DFT results

Formula & Symmetry & Case & Method & Remark & Result \\
\hline
Ge2PbSi & P3m1, No. 156 & (11-20) face, 6.3 Å film & PBEsol & - & density of electronic states g(E) within roughly 0.2 eV on either side of the Fermi level 0.519 states/eV per atom \\
Ge2HfN8Si2Sn & P1, No. 1 & V_Ge (q = 0) (site 1 of 2), 28-atom cell, from the pure elements & WC & doubtful: it includes the strain energy of another functional's geometry & formation energy E_f 5.99 eV \\
AgBi2S3Br & P21/m & (010) surface, 6.0 Å film & HSE06@PBE & - & IP 6.23 eV \\
AlAs2Ga2Sb & P3m1, No. 156 & Al_As (q = 0) (next to 4 Ga), 24-atom cell, from the pure elements & PET-MAD-S 1.6 (machine-learned potential) & - & formation energy E_f 2.34 eV \\
AsIn4P3 & Cm, No. 8 & (010) face, 4.2 Å film & PBEsol & - & electron affinity (EA) 3.65 eV \\
Hf2O9SnSr3 & Cmmm, No. 65 & - & r2SCAN & - & CBM effective mass 0.46 m₀ \\
SnGe2N4 & Imma & C substituting for N (next to 3 Ge and 1 Sn), 1 in 16 & PBEsol & - & lattice parameter a 6.009 Å; b-axis lattice constant 6.079 Å; c-axis length 8.538 Å; mean dopant-site bond length (CN = 4) 2.071 Å; volumetric strain based on volume per atom 0.876 % \\
bismuth oxyselenide (Bi2O2Se) & I4/mmm, No. 139 & N_O, 1 in 10 & PBEsol & - & lattice parameter a 3.880 Å; c-axis length 12.20 Å; mean dopant-site bond length (CN = 4) 2.247 Å; volumetric strain based on volume per atom 0.744 % \\
GeSeSn2Te5 & - & free-standing 2D crystal & PBE & - & theoretical E_gap 0.00 eV \\
As3Ga2In2Sb & Pmm2, No. 25 & - & PET-MAD-S 1.6 (machine-learned potential) & - & Debye temperature from elastic constants 258.1 K \\
AgBr4Sc & R-3m, No. 166 & - & LDA & doubtful & density of electronic states g(E) within roughly 0.4 eV on either side of the Fermi level 0.892 states/eV per atom \\
Br4Cl2HfZr & C2/m, No. 12 & - & LDA & - & density of electronic states g(E) within roughly 0.4 eV on either side of the Fermi level 0.328 states/eV per atom \\
CdO2Zn & Pmn21, No. 31 & V_Zn (q = 0), 32-atom cell & PBEsol & doubtful: the moment doesn't fit the electron count, so bands are partly filled on this k-mesh & net spin magnetic moment per cell 1.683 Bohr magnetons; max. atomic spin moment ms 0.193 Bohr magnetons \\
Al4C2OS & Pm, No. 6 & - & HSE06 & - & theoretical E_gap 0.95 eV \\
C5Si4Sn & I-4, No. 82 & C_Si (q = 0), 30-atom cell & HSE06 & - & theoretical largest energy gap near the Fermi level 2.443 eV; theoretical energy gap between occupied and unoccupied states 2.443 eV \\
Al2As5Ga2In & I-4m2, No. 119 & - & revPBE+D3(BJ) & - & harmonic average of the effective mass of holes over crystal directions 0.133 m₀ \\
As2GaIn & C2, No. 5 & (100) face, 14.8 Å film & PBEsol & - & electron affinity (EA) 4.28 eV \\
CsOs2O6 & I41/amd & K substituting for Cs, 1 in 4 & PBEsol & - & density of electronic states g(E) within roughly 0.4 eV on either side of the Fermi level 0.564 states/eV per atom \\
AlN4Sc3 & Cmmm, No. 65 & C_N (next to 2 Al and 4 Sc), 25% C & PBEsol & - & lattice parameter a 6.259 Å; b-axis lattice constant 8.993 Å; c-axis length 3.090 Å; mean dopant-site bond length (CN = 6) 2.237 Å; volumetric strain based on volume per atom 3.205 % \\
O4TiV & Cmmm, No. 65 & (100) face, 12.8 Å film & LDA & - & E_vac − EF 5.91 eV \\
B2FeNi & Pmn21, No. 31 & (100) face, 7.7 Å film & PBE & doubtful & E_vac − EF 5.08 eV \\
GeO4Si & P21, No. 4 & (001) face, 21.1 Å film & PBEsol & - & electron affinity (EA) 5.25 eV \\
iridium oxide (IrO2) & P42/mnm, No. 136 & - & PBE & - & density of electronic states g(E) within roughly 0.4 eV on either side of the Fermi level 0.469 states/eV per atom \\
Al5As2Ga2InP6 & P1, No. 1 & - & HSE06@PBE & - & theoretical largest energy gap near the Fermi level 2.237 eV; theoretical energy gap between occupied and unoccupied states 2.237 eV \\